Calculated properties

PET-MAD-S 1.6 (machine-learned potential) gives NbWTi2O8 in Cm (remark: doubtful: the cell and its end members may not have kept one structure) an alloy formation enthalpy from the Cm parent compounds WTiO4 and NbTiO4 of -12.91 meV atom⁻¹.